Computed values

trigonal Ir₁₂Ca₂P₇ (P-3, no. 147) by DFT (r2SCAN) => ΔH_f -0.67 eV atom⁻¹
cubic Ti₄BiS₈ (F-43m, no. 216) by DFT (r2SCAN) => ΔH_f -1.29 eV atom⁻¹
RbKHfS3 (C2/c) by r2SCAN+rVV10 => ΔH_f -1.70 eV atom⁻¹
monoclinic Cu₂Pd₄Fe₃ (C2/m, no. 12) by DFT (r2SCAN) => ΔH_f -0.09 eV atom⁻¹